Simulation summary

Q: What does r²SCAN give for AlGa$_{3}$Mg$_{2}$S$_{4}$Se$_{4}$ in P1, No. 1?
A: The volume is 24 A^3/atom.